{"formula": "Ba2PtI2", "sg": "R-3m", "xc": "HSE", "theoretical band gap Eg [eV]": 2.54}
{"formula": "Bi2CdS4", "sg": "Fd-3m", "xc": "DD-RSH-CAM with spin-orbit coupling", "theoretical band gap Eg [eV]": 1.50}
{"formula": "TlIn2O4", "sg": "Fd-3m", "xc": "r²SCAN", "theoretical band gap Eg [eV]": 0.00}
{"formula": "MnBe2P2", "sg": "P-3m1", "xc": "r2SCANh", "theoretical band gap Eg [eV]": 0.65}
{"formula": "LaMoN3", "sg": "C2/c", "xc": "HSE", "theoretical band gap Eg [eV]": 3.08}
{"formula": "BiSiS3", "sg": "R-3", "xc": "HSE", "theoretical band gap Eg [eV]": 1.65}
{"formula": "SrCa3CdO5", "sg": "Immm", "xc": "r²SCAN", "theoretical band gap Eg [eV]": 1.91}
{"formula": "ZnAl2SiAs4", "sg": "P2221", "xc": "HSE", "theoretical band gap Eg [eV]": 1.78}
{"formula": "GaSiS", "sg": "R-3m", "xc": "HSE", "theoretical band gap Eg [eV]": 1.76}
{"formula": "HgSn6As2", "sg": "Fd-3m", "xc": "HSE", "theoretical band gap Eg [eV]": 0.95}
{"formula": "Zn18NiS18", "sg": "P3m1", "xc": "HSE", "theoretical band gap Eg [eV]": 1.89}
{"formula": "LiAlP4", "sg": "P41", "xc": "r²SCAN", "theoretical band gap Eg [eV]": 1.40}
{"formula": "Gd3Si2O8Br", "sg": "Ima2", "xc": "HSE", "theoretical band gap Eg [eV]": 5.66}
{"formula": "ScSn2", "sg": "P6222", "xc": "r²SCAN", "theoretical band gap Eg [eV]": 0.00}
{"formula": "TlBaBi2Nb3O12", "sg": "R32", "xc": "r²SCAN", "theoretical band gap Eg [eV]": 3.66}
{"formula": "K2Na2BaSrO4", "sg": "P-3m1", "xc": "r²SCAN", "theoretical band gap Eg [eV]": 2.00}